DFT results

Q: What does HSE06 give for trigonal TiNb [P-3m1] (2/2 SL)?
A: The computed band gap is 0.00 eV.

Q: What does r2SCAN+D3(BJ) give for a sheet of NbSeTe (two layers, turned 180°, Se over Nb)?
A: The density of states within about 0.2 eV of the Fermi energy is 0.988 states/eV per atom and the adhesion energy between the two layers is 0.431 J m⁻².

Q: What does SevenNet-0 (machine-learned potential) give for BaLaLuO2 [P4/mmm] (1 + 1 superlattice)?
A: The VRH shear modulus G is 9.83 GPa, the Young's modulus (Voigt–Reuss–Hill average) is 27.21 GPa, the ν (Hill average) is 0.385, the longitudinal acoustic velocity (polycrystalline average) is 2.987 km s⁻¹, the transverse sound velocity v<sub>t</sub> of the polycrystalline aggregate is 1.294 km s⁻¹ and the θ<sub>D</sub>^el is 144.4 K.

Q: What does HSE12 give for tetragonal Fe<sub>3</sub>Pd<sub>2</sub>Pt<sub>2</sub>Ni [I4mm] (1/1 SL) (remark: doubtful: the cells may be in different spin or electronic states, so their differences needn't come from the stated change)?
A: The density of states within about 0.4 eV of the Fermi energy is 0.211 states/eV per atom, the spin polarization near the Fermi level is -5.75 % and the maximum spin magnetic moment on a single atom is 3.713 μ_B.

Task: estimate the PBEsol result for Pd2Pt2CoNi [P21/m] (2 + 2 superlattice).
Answer: volume 13.5 Å³ per atom

Task: estimate the r2SCAN result for cubic ZrMnCoSn [F-43m] (remark: doubtful: a missing or small moment may come from starting with too little spin, or none).
Answer: lattice constant a 6.232 angstrom

Q: What does r2SCAN give for a sheet of Mn2SSe2 (two layers, turned 180°, Se over S)?
A: The density of states within about 0.2 eV of the Fermi energy is 0.251 states/eV per atom, the spin polarization near the Fermi level is 99.99 % and the maximum spin magnetic moment on a single atom is 4.024 μ_B.

Q: What does LDA give for rhombohedral ordered Cd<sub>0.5</sub>Hg<sub>0.5</sub>Se<sub>0.5</sub>S<sub>0.5</sub> [R3m] (1/1 SL)?
A: The computed band gap is 0.00 eV.

Q: What does PBEsol give for monoclinic ordered YTa<sub>0.5</sub>Nb<sub>0.5</sub>O<sub>4</sub> [P2/c] (2/2 SL)?
A: The volume is 12.1 Å³ per atom.

Task: estimate the BEEF-vdW result for cubic Zr<sub>4</sub>C [Pm-3m].
Answer: volume 19.8 Å³ per atom

Q: What does MS-PBEl give for tetragonal VZnAl<sub>2</sub> [I-4m2]?
A: The density of states within about 0.4 eV of the Fermi energy is 0.560 states/eV per atom.

Q: What does r2SCAN give for hexagonal Nb<sub>2</sub>Co<sub>3</sub>Ge [P6<sub>3</sub>/mmc]?
A: The density of states within about 0.4 eV of the Fermi energy is 1.098 states/eV per atom.

Task: estimate the HSE06 result for cubic TaNi<sub>4</sub>Zn [F-43m] (remark: doubtful: it includes the strain energy of another functional's geometry).
Answer: heat of formation -0.12 eV per atom

Q: What does EV93 give for tetragonal CoPdNi<sub>6</sub>Ge<sub>4</sub> [P4mm] (2/2 SL)?
A: The computed band gap is 0.00 eV.

Task: estimate the r2SCAN result for rhombohedral HoCsS<sub>2</sub> [R-3m] (remark: not the ground state; doubtful: the cell isn't fully relaxed).
Answer: net magnetic moment μ 1.00 Bohr magnetons per atom

Q: What does PBEsol give for orthorhombic HfZrZnN [Amm2] (1/1 SL)?
A: The volume is 15.0 Å³ per atom.